Calculated properties

Calculations on a free-standing (110) film of 6 cation layers cut from tetragonal (P42/nmc) Hf0.5Zr0.5O2 (indexed on a 3.6 × 3.6 × 5.2 Å cell, Hf and Zr in alternate planes, with 1 × (3 O replaced by 2 N) on each face per 26 Å² cell) with HSE06 on r2SCAN+rVV10 geometries (remark: not checked against measurements; the film left that phase as it relaxed, and what it became depends on the search) yield an excess energy normalised to surface area, averaged over both sides, taking the crystal and free NH3 and H2O at 0 K as zero of 4.100 J/m², a ΔE vs. bulk m-phase (P21/c) and free NH3 and H2O at 0 K of 1243.3 meV per cation, an E_sub per 2 N replacing 3 O (bare film reference, NH3 source, H2O by-product, negative if favorable) of 3.747 eV and a vacuum-level difference ΔE_vac between the two sides (absolute value) of 0.05 eV.
Calculations on a free-standing (001) film of 6 cation layers cut from polar orthorhombic (Pca21) HfO2 (polar axis c, with 1 × (O replaced by 2 F) on each face per 26 Å² cell, faces named by its polarization as cut) with one-shot HSE06 on r2SCAN+rVV10 orbitals and geometries (remark: not checked against measurements; the film left that phase as it relaxed, and what it became depends on the search) yield an excess energy normalised to surface area, averaged over both sides, taking the crystal and free HF and H2O at 0 K as zero of -0.048 J/m² and a ΔE vs. bulk m-phase (P21/c) and free HF and H2O at 0 K of 58.8 meV per cation.
Calculations on a free-standing ZrO2 slab (parent phase: polar orthorhombic Pca21, orientation: (010), cation layers: 2) (polarization along c, fluorine substituted for oxygen 2:1 on both surfaces, 2 O replaced per surface per 27 Å² cell) with r2SCAN+rVV10 (remark: not checked against measurements; the film left that phase as it relaxed, and what it became depends on the search) yield an excess energy normalised to surface area, averaged over both sides, taking the crystal and free HF and H2O at 0 K as zero of -1.435 J/m², a ΔE vs. bulk m-phase (P21/c) and free HF and H2O at 0 K of -1166.2 meV per cation and a vacuum-level difference ΔE_vac between the two sides (absolute value) of 0.00 eV.